Computed values

We ran DFT (r2SCAN) on intermetallic Ir₂InSn [#123] (remark: doubtful) and found that its mean Fermi velocity ⟨vF⟩ is 9.510 10⁵ m/s. We ran hybrid DFT (HSE06) on MgAu2Sn [P4/mmm] (remark: doubtful) and found that its mean Fermi velocity ⟨vF⟩ is 11.28 10⁵ m/s. When intermetallic MgLaSn₂ [#123] is calculated with optB88-vdW (remark: doubtful), the mean Fermi velocity ⟨vF⟩ is 6.338 10⁵ m/s. We ran DFT-LDA on ordered HfIn₀.₅Ga₀.₅ [#123] (remark: doubtful) and found that its mean Fermi velocity ⟨vF⟩ is 4.169 10⁵ m/s. When intermetallic LaY₂Cu [#99] is calculated with BEEF-vdW (remark: doubtful), the mean Fermi velocity ⟨vF⟩ is 2.454 10⁵ m/s. When intermetallic Ca₂CuIn [#123] (lattice fixed to that of Ca₂AgIn) is calculated with LAK (remark: doubtful), the mean Fermi velocity ⟨vF⟩ is 5.277 10⁵ m/s. We ran DFT (r2SCAN) on Zr2NbAu [P4/mmm] (remark: doubtful) and found that its mean Fermi velocity ⟨vF⟩ is 3.927 10⁵ m/s. When intermetallic Pt₃Rh [#221] is calculated with DFT (PBEsol) (remark: doubtful), the mean Fermi velocity ⟨vF⟩ is 3.204 10⁵ m/s. We ran WC on intermetallic RhPt₂Zn [#65] (under biaxial strain of -4.5% in the (001) plane) and found that its mean Fermi velocity ⟨vF⟩ is 4.526 10⁵ m/s. When intermetallic AgPdZn₂ [#123] is calculated with hybrid DFT (HSE06) (remark: doubtful), the mean Fermi velocity ⟨vF⟩ is 10.72 10⁵ m/s. When ScIn2Al [P4/mmm] (on the lattice of YIn2Al) is calculated with vdW-DF2 (remark: doubtful), the mean Fermi velocity ⟨vF⟩ is 5.985 10⁵ m/s. We ran hybrid DFT (HSE06) on PtCu3 [Pm-3m] (+1.2% biaxial strain in the (001) plane) (remark: doubtful) and found that its mean Fermi velocity ⟨vF⟩ is 8.459 10⁵ m/s. We ran PBEsol+SOC on trigonal BaSi2 [P-3m1] (-1.5% biaxial strain in the (11-20) plane) (remark: doubtful) and found that its mean Fermi velocity ⟨vF⟩ is 5.602 10⁵ m/s. When intermetallic Ca₂AgIn [#123] is calculated with HSEsol (remark: doubtful), the mean Fermi velocity ⟨vF⟩ is 6.408 10⁵ m/s. We ran DFT (PBEsol) on intermetallic MgNbCo₂ [#123] (remark: doubtful) and found that its mean Fermi velocity ⟨vF⟩ is 2.557 10⁵ m/s. We ran hybrid DFT (HSE06) on Al2ScSn [P4/mmm] (on the lattice of Mg2ScSn) (remark: doubtful) and found that its mean Fermi velocity ⟨vF⟩ is 5.054 10⁵ m/s.